Calculated properties

[PBEsol ΔSCF on HSE06 geometries] HfO2/SiO2/Si0.75Ge0.25(001) (channel strained to Si), Si atom (bonded to 3 Si at 2.36 to 2.38 Å and 1 Ge at 2.42 Å; 5.6 Å from the defect's centre; 1.7 Å into the Si0.75Ge0.25 from the Si0.75Ge0.25/SiO2 interface at the channel's upper face) at interstitial H (charge 0; spin moment 1 μB; 1.4 Å into the amorphous SiO2 from the Si0.75Ge0.25/SiO2 interface at the channel's upper face) in a stack (remark: atoms' shifts narrowly missed their lab check; one small model of the interface; the alloy is an ordered stand-in; the mean of any spin-split line; the frozen core made Si's shifts 12% too large in test molecules): Si 2p core-level shift (CLS) from the mean binding energy inside the Si0.75Ge0.25 in the absence of the defect = -0.09 eV
[HSE06 ΔSCF] Si3N4/Si(001), Si atom (bonded to 4 Si at 2.36 to 2.51 Å; 4.2 Å from the defect's centre; 8.1 Å into the Si from the other interface) at interstitial H (charge -1; 8.1 Å into the Si from the interface) in a stack (remark: atoms' shifts narrowly missed their lab check; one small model of the interface; the frozen core made Si's shifts 12% too large in test molecules): defect-induced shift in the Si 2p binding energy of the same atom = -0.72 eV
[PBEsol ΔSCF on HSE06 geometries] Si4O5N2 on Si(001), Si atom (bonded to 1 O at 1.62 Å, 2 N at 1.70 to 1.77 Å and 1 S at 2.12 Å; bonded to the added S; 3.6 Å into the amorphous Si4O5N2 from the interface) at an N dangling bond (backed by two Si) with S in place of the N (charge 0; 4.0 Å into the amorphous Si4O5N2 from the interface) in a stack (remark: atoms' shifts narrowly missed their lab check; one small model of the interface; the frozen core made Si's shifts 12% too large in test molecules): defect-induced shift in the Si 2p binding energy of the same atom = 0.02 eV, initial-state Si 2p binding energy shift relative to the same atom in the defect-free structure = 0.24 eV, final-state relaxation contribution to the Si 2p BE shift vs. the same atom with no defect = -0.22 eV
[PBEsol ΔSCF on HSE06 geometries] SiO2/Si3N4, Si atom (bonded to 3 N at 1.76 to 2.03 Å; 3.7 Å from the defect's centre; 5.4 Å into the amorphous Si3N4 from the other interface) at an N vacancy (charge -3; 5.8 Å into the amorphous Si3N4 from the interface) in a stack (remark: atoms' shifts narrowly missed their lab check; one small model of the interface; atoms move off their sites; a lower structure may be missing; the frozen core made Si's shifts 12% too large in test molecules): Si 2p XPS peak shift toward higher binding energy from the average position inside the amorphous Si3N4 before the defect is introduced = -2.65 eV, Si 2p initial-state shift with respect to the average binding energy in the interior of the amorphous Si3N4 without the defect = -2.51 eV, final-state contribution to the Si 2p core-level shift relative to the mean line inside defect-free amorphous Si3N4 = -0.14 eV
[PBEsol ΔSCF on HSE06 geometries] 4H-SiC(11-20)/SiO2 interface structure, Si atom (bonded to 3 O at 1.59 to 1.63 Å and 1 Si at 2.39 Å; 1.1 Å from the defect's centre; 4.2 Å into the amorphous SiO2 from the interface) at an O vacancy (charge 0; 3.1 Å into the amorphous SiO2 from the interface) in a stack (remark: atoms' shifts narrowly missed their lab check; one small model of the interface; the frozen core made Si's shifts 12% too large in test molecules): defect-induced shift in the Si 2p binding energy of the same atom = -0.61 eV, initial-state Si 2p binding energy shift relative to the same atom in the defect-free structure = -0.09 eV, final-state relaxation contribution to the Si 2p BE shift vs. the same atom with no defect = -0.52 eV
[r2SCAN ΔSCF] monoclinic HfO2 [P21/c], Ba on Hf's site next to Si on Hf's site, charge -2, atom: Si with 5 O at 1.65 to 1.89 Å, part of the defect (remark: such values missed their lab check; the frozen core may make Si's shifts 10 to 20% too large): Si 2p core-level binding energy shift relative to substitutional Si on the Hf site in charge state 0 = -0.45 eV, Si 2p initial-state CLS vs. Si_Hf (q = 0) = -0.32 eV, final-state screening term in ΔE_B(Si 2p) relative to Si_Hf(q = 0) = -0.13 eV
[r2SCAN ΔSCF on HSE06 geometries] amorphous SiO2 on amorphous InGaZnO4, Si atom (bonded to 4 O at 1.57 to 1.77 Å; 2.8 Å from the defect's centre; 4.6 Å into the amorphous SiO2 from the interface) at an O vacancy (charge +2; 3.2 Å into the amorphous SiO2 from the interface) in a stack (remark: atoms' shifts narrowly missed their lab check; one small model of the interface; includes a wider rearrangement of the stack; atoms move off their sites; the frozen core made Si's shifts 12% too large in test molecules; not converged with the cell's size): Si 2p XPS peak shift toward higher binding energy from the average position inside the amorphous SiO2 before the defect is introduced = 1.93 eV
[r2SCAN ΔSCF] CuAu-type In0.5Ga0.5As, substitutional Si on the In site adjacent to substitutional Zn on the Ga site (Si_In–Zn_Ga), In and Ga in alternate (001) planes (the real alloy is mostly random), charge 0, atom: Si with 4 As at 2.39 to 2.42 Å, part of the defect (remark: such values missed their lab check; one k-point can split like atoms by about 0.3 eV; the frozen core may make Si's shifts 10 to 20% too large): Si 2p core-level binding energy shift relative to substitutional Si on the Ga site in charge state +1 = -0.35 eV, Si 2p initial-state CLS vs. Si_Ga (q = +1) = -0.34 eV, final-state screening term in ΔE_B(Si 2p) relative to Si_Ga(q = +1) = -0.01 eV
[HSE06 ΔSCF] monoclinic-phase (001) HfO2 on top of a-SiO2, Si atom (bonded to 4 O at 1.59 to 1.67 Å; 2.3 Å from the defect's centre; 0.9 Å into the amorphous SiO2 from the interface) at interstitial H (charge +1; 1.7 Å into the amorphous SiO2 from the interface) in a stack (remark: atoms' shifts narrowly missed their lab check; one small model of the interface; the frozen core made Si's shifts 12% too large in test molecules): Si 2p XPS peak shift toward higher binding energy from the average position inside the amorphous SiO2 before the defect is introduced = 0.35 eV
[r2SCAN ΔSCF on HSE06 geometries] SiO2 on (1-100)-oriented GaN, Si atom (bonded to 4 O at 1.57 to 1.82 Å; 2.7 Å from the defect's centre; 5.3 Å into the amorphous SiO2 from the interface) at an O vacancy (charge +2; 4.3 Å into the amorphous SiO2 from the interface) in a stack (remark: atoms' shifts narrowly missed their lab check; one small model of the interface; the frozen core made Si's shifts 12% too large in test molecules; not converged with the cell's size): Si 2p XPS peak shift toward higher binding energy from the average position inside the amorphous SiO2 before the defect is introduced = 2.12 eV
[PBEsol ΔSCF on HSE06 geometries] Si0.5Ge0.5 grown pseudomorphically on Si(001), Si atom (bonded to 2 Si at 2.34 to 2.35 Å and 2 Ge at 2.38 to 2.44 Å; 3.9 Å from the defect's centre; 4.9 Å into the Si0.5Ge0.5 from the interface) at a Si vacancy (charge -2; 7.7 Å into the Si0.5Ge0.5 from the interface) in a stack (remark: atoms' shifts narrowly missed their lab check; one small model of the interface; not converged with the cell's size; the frozen core made Si's shifts 12% too large in test molecules): Si 2p core-level shift (CLS) from the mean binding energy inside the Si0.5Ge0.5 in the absence of the defect = -0.63 eV, initial-state term of the Si 2p XPS chemical shift, measured from the mean peak position within the Si0.5Ge0.5 layer of the defect-free model = -0.55 eV, Si 2p core-level shift due to final-state screening, measured from the interior average of the Si0.5Ge0.5 with the defect absent = -0.08 eV
[HSE06 ΔSCF on r2SCAN geometries] 4H-SiC [P63mc], B on C's site next to Ga on Si's site, 4H polytype, charge 0, on the C site with 4 Si at 1.89 Å and the Si site with 4 C at 1.89 to 1.90 Å, atom: Si with 3 C at 1.87 to 1.91 Å and 1 B at 1.92 Å, 1.9 Å from the defect (remark: such values missed their lab check; the frozen core may make Si's shifts 10 to 20% too large): Si 2p XPS chemical shift vs. the equivalent site in the defect-free crystal = -0.53 eV, Si 2p binding energy minus its site-averaged value in the defect-free lattice = -0.55 eV
[r2SCAN ΔSCF on HSE06 geometries] SiO2/Si(110), Si atom (bonded to 1 B at 2.07 Å and 3 Si at 2.36 to 2.40 Å; bonded to the added B; 0.8 Å into the Si from the interface) at a Si dangling bond (backed by two O and one Si) with B in place of the Si (charge 0; 1.0 Å into the amorphous SiO2 from the interface) in a stack (remark: atoms' shifts narrowly missed their lab check; one small model of the interface; the frozen core made Si's shifts 12% too large in test molecules): defect-induced shift in the Si 2p binding energy of the same atom = 0.07 eV
[HSE06 ΔSCF] amorphous ZrO2 film on amorphous SiO2, Si atom (bonded to 4 O at 1.59 to 1.71 Å; 2.1 Å from the defect's centre; 1.6 Å into the amorphous SiO2 from the interface) at an O vacancy (charge +2; 0.3 Å into the amorphous ZrO2 from the interface) in a stack (remark: atoms' shifts narrowly missed their lab check; one small model of the interface; includes a wider rearrangement of the stack; atoms move off their sites; the frozen core made Si's shifts 12% too large in test molecules): defect-induced shift in the Si 2p binding energy of the same atom = 1.84 eV
[PBEsol ΔSCF on HSE06 geometries] SiO2 on the (001) surface of Si0.75Ge0.25 constrained in plane to the silicon lattice, Si atom (bonded to 3 Si at 2.35 to 2.54 Å; 2.1 Å from the defect's centre; 6.2 Å into the Si0.75Ge0.25 from the interface) at a Ge vacancy (charge 0; 7.7 Å into the Si0.75Ge0.25 from the interface) in a stack (remark: atoms' shifts narrowly missed their lab check; one small model of the interface; the alloy is an ordered stand-in; the frozen core made Si's shifts 12% too large in test molecules): Si 2p core-level shift (CLS) from the mean binding energy inside the Si0.75Ge0.25 in the absence of the defect = -0.13 eV, initial-state term of the Si 2p XPS chemical shift, measured from the mean peak position within the Si0.75Ge0.25 layer of the defect-free model = 0.43 eV, Si 2p core-level shift due to final-state screening, measured from the interior average of the Si0.75Ge0.25 with the defect absent = -0.56 eV
[r2SCAN ΔSCF] hexagonal lanthanum oxide [P-3m1], substitutional Al on the La site adjacent to substitutional Si on the La site (Al_La–Si_La), charge -1, atom: Si with 3 O at 1.72 to 1.79 Å, part of the defect (remark: such values missed their lab check; the frozen core may make Si's shifts 10 to 20% too large): Si 2p core-level binding energy shift relative to substitutional Si on the La site in charge state +1 = -1.61 eV, Si 2p initial-state CLS vs. Si_La (q = +1) = -1.02 eV, final-state screening term in ΔE_B(Si 2p) relative to Si_La(q = +1) = -0.59 eV
[r2SCAN ΔSCF on HSE06 geometries] SiO2 on the (001) surface of Si0.5Ge0.5 constrained in plane to the silicon lattice, Si atom (bonded to 3 O at 1.63 to 1.65 Å and 1 Si at 2.47 Å; 1.4 Å from the defect's centre; 5.9 Å into the amorphous SiO2 from the other interface) at an O vacancy (charge 0; 5.6 Å into the amorphous SiO2 from the interface) in a stack (remark: atoms' shifts narrowly missed their lab check; one small model of the interface; the alloy is an ordered stand-in; the frozen core made Si's shifts 12% too large in test molecules; includes this model's interface dipole): Si 2p core-level shift (CLS) from the mean binding energy inside the Si0.5Ge0.5 in the absence of the defect = 3.64 eV
[r2SCAN ΔSCF] BN [F-43m], O on N's site next to Si on B's site, charge 0, atom: Si with 1 O at 1.68 Å, 3 N at 1.73 to 1.91 Å and 1 B at 2.05 Å, part of the defect (remark: such values missed their lab check; the frozen core may make Si's shifts 10 to 20% too large): Si 2p core-level binding energy shift relative to substitutional Si on the B site in charge state +1 = -1.74 eV, Si 2p initial-state CLS vs. Si_B (q = +1) = -1.45 eV, final-state screening term in ΔE_B(Si 2p) relative to Si_B(q = +1) = -0.29 eV
[PBEsol ΔSCF on HSE06+D3(BJ) geometries] amorphous SiO2 film on a monolayer of MoS2, Si atom (bonded to 3 O at 1.63 to 1.65 Å and 1 Si at 2.43 Å; 1.4 Å from the defect's centre; 7.1 Å into the amorphous SiO2 from the interface) at an O vacancy (charge 0; 7.6 Å into the amorphous SiO2 from the interface) in a stack (remark: atoms' shifts narrowly missed their lab check; one small model of the interface; the frozen core made Si's shifts 12% too large in test molecules): defect-induced shift in the Si 2p binding energy of the same atom = -0.60 eV, initial-state Si 2p binding energy shift relative to the same atom in the defect-free structure = -0.15 eV, final-state relaxation contribution to the Si 2p BE shift vs. the same atom with no defect = -0.45 eV
[r2SCAN ΔSCF] cubic boron arsenide, substitutional C on the As site adjacent to substitutional Si on the B site (C_As–Si_B), charge 0, atom: Si with 1 C at 1.89 Å and 3 As at 2.33 Å, part of the defect (remark: such values missed their lab check; one k-point can split like atoms by about 0.3 eV; the frozen core may make Si's shifts 10 to 20% too large): Si 2p core-level binding energy shift relative to substitutional Si on the B site in charge state +1 = -0.25 eV, Si 2p initial-state CLS vs. Si_B (q = +1) = -0.31 eV, final-state screening term in ΔE_B(Si 2p) relative to Si_B(q = +1) = 0.06 eV
[PBEsol ΔSCF on HSE06 geometries] orthorhombic-phase (100) Hf0.5Zr0.5O2 on top of a-SiO2, Si atom (bonded to 1 H at 1.57 Å, 2 O at 1.61 to 1.67 Å and 1 Zr at 2.83 Å; bonded to the added H; 0.2 Å into the amorphous SiO2 from the interface) at an O vacancy with added H (charge -1; 0.3 Å into the amorphous SiO2 from the interface) in a stack (remark: atoms' shifts narrowly missed their lab check; one small model of the interface; the alloy is an ordered stand-in; atoms move off their sites; the frozen core made Si's shifts 12% too large in test molecules): defect-induced shift in the Si 2p binding energy of the same atom = -2.05 eV, initial-state Si 2p binding energy shift relative to the same atom in the defect-free structure = -1.39 eV, final-state relaxation contribution to the Si 2p BE shift vs. the same atom with no defect = -0.66 eV
[HSE06 ΔSCF] HfO2/nitrided SiO2/Si(001), Si atom (bonded to 1 F at 1.60 Å, 1 O at 1.64 Å and 2 Si at 2.35 Å; bonded to the added F; 0.5 Å into the Si from the Si/SiO2 interface at the channel's lower face) at a Si dangling bond (backed by two Si and one O) with added F (charge 0; 0.2 Å into the amorphous SiO2 from the Si/SiO2 interface at the channel's lower face) in a stack (remark: atoms' shifts narrowly missed their lab check; one small model of the interface; the frozen core made Si's shifts 12% too large in test molecules): defect-induced shift in the Si 2p binding energy of the same atom = 0.86 eV
[PBEsol ΔSCF on r2SCAN geometries] TaN(001)/a-SiO2/TaN(001) MIM structure with 4.0 added oxygen atoms per nm², Si atom (bonded to 3 O at 1.65 to 1.70 Å and 1 Si at 2.41 Å; 1.2 Å from the defect's centre; 5.1 Å into the amorphous SiO2 from the electrode's outer plane) at an O vacancy (3.9 Å into the amorphous SiO2 from the electrode's outer plane) in a stack (remark: atoms' shifts narrowly missed their lab check; one small model of the interface; the shift's zero is unsure by a few tenths of an eV; the frozen core made Si's shifts 12% too large in test molecules): Si 2p BE shift (reference: mean peak position in defect-free amorphous SiO2, 3–5.5 Å from the metal) = -1.06 eV, Si 2p initial-state BE shift relative to the average for atoms between 3 and 5.5 Å from the metal in pristine amorphous SiO2 = -0.40 eV, total minus initial-state Si 2p binding-energy shift, both referenced to the average 3–5.5 Å from the metal in amorphous SiO2 without the defect = -0.66 eV